Computed values

formula  case  functional  remark  VBM depth below vacuum [eV]
Mo3 O12 W1  2D sheet, +2% in-plane uniaxial strain perpendicular to the shortest lattice vector, other dimensions fixed  HSEsol  doubtful  9.07